DFT results

According to r2SCAN, ordered PbHf0.5Ti0.5O3 [No. 160] (remark: doubtful: it includes the strain energy of another functional's geometry) has a formation energy of -2.62 eV atom⁻¹.
At the PET-OMat-S (machine-learned potential) level, Co4ZnPb [No. 187] shows a formation energy of 0.39 eV atom⁻¹.
At the PBE level, Ni3Pd3Sn2 [Pm] shows a formation energy of -0.29 eV atom⁻¹.
According to PBE, NbWO4 [No. 119] has a formation energy of -2.16 eV atom⁻¹.
At the PBEsol level, ordered InP0.75Sb0.25 [No. 8] shows a formation energy of -0.14 eV atom⁻¹.
According to PBE, Pb5HgTe6 [No. 187] has a formation energy of -0.27 eV atom⁻¹.
At the PET-MAD-S 1.6 (machine-learned potential) level, a two-dimensional structure of WZrS4 shows a formation energy of -1.20 eV atom⁻¹.
At the PBEsol level, TiNbB4 [No. 191] shows a formation energy of -0.98 eV atom⁻¹.